First-principles data

crystal & space group & case & theory & result \\
\hline
wurtzite AlN & P63mc & S on N's site next to a vacancy of Al, charge 0, spin 1, about Cs symmetry, nucleus: Al with 4 N at 1.87 to 1.89 Å, 1.88 Å from the atom with the most spin, mean of 2 alike & HSE06 & ²⁷Al nuclear quadrupole coupling constant (NQCC) 3.28 MHz; asymmetry parameter of the electric-field-gradient (EFG) tensor 0.47; ∫(ρ↑ − ρ↓) dV over the atom's Voronoi cell 0.002 electrons; PAW-sphere s spin population of the atom -0.003 electrons; site-projected net spin of p character (PAW sphere) -0.005 electrons; atomic d spin population ρ$_d$ (PAW sphere) 0.005 electrons \\
α-Al2O3 & R-3c & Cr on Al's site, charge -1, spin 2, about C1 symmetry, nucleus: Al with 6 O at 1.85 to 1.99 Å, 3.47 Å from the atom with the most spin & r2SCAN on HSE06 geometries & ²⁷Al nuclear quadrupole coupling constant (NQCC) -5.67 MHz; ∫(ρ↑ − ρ↓) dV over the atom's Voronoi cell 0.003 electrons \\